Formula  Symmetry  Case  Method  net spin moment [Bohr magnetons per atom]
CrSrF$_{6}$ (11-20)  R-3m, no. 166  d$_{slab}$ = 3.6 Å  HSE  0.2